Computed values

r²SCAN predicts that interstitial F at the As core of the 60° perfect dislocation in GaAs (F-43m) (Burgers vector 1/2⟨110⟩, line along ⟨110⟩, glide plane (111), core structure: glide set, with a 5/7 ring and a single period, one defect per 16.0 Å of line) has a dNN(F), bulk, q = -1 of 2.30 Å and a Löwdin atomic charge on F in the bulk (q = -1) of -0.52 e.

r²SCAN gives F interstitial at the C-core 30° Shockley partial dislocation in SiC (F-43m) (Burgers vector 1/6⟨112⟩, line along ⟨110⟩, glide plane (111), core structure: glide set, with its core atoms paired along the line, one defect per 12.3 Å of line) a dNN(F), bulk, q = +1 of 1.52 Å and a Löwdin atomic charge on F in the bulk (q = +1) of -0.26 e.